DFT results

Compound, System, Functional, Remark, Unsigned vacuum potential jump ΔV_vac between opposite faces [eV]
"free-standing ZrO2 slab (parent phase: tetragonal P42/nmc, orientation: (101), cation layers: 5)", "indexed with a = 3.6 Å, b = 3.6 Å, c = 5.2 Å, coverage of 4 H2O per 45 Å² on each surface", PBEsol on r²SCAN+rVV10 geometries, not checked against measurements; sensitive to the arrangement of H, 0.00
"free-standing HfO2 slab (parent phase: tetragonal P42/nmc, orientation: (110), cation layers: 6)", "indexed with a = 3.6 Å, b = 3.6 Å, c = 5.2 Å, coverage of 2 NH3 per 26 Å² on each surface", PBEsol on r²SCAN+rVV10 geometries, "not checked against measurements; the film left that phase as it relaxed, and what it became depends on the search; the phase may yet survive in DFT; sensitive to the arrangement of H", 0.00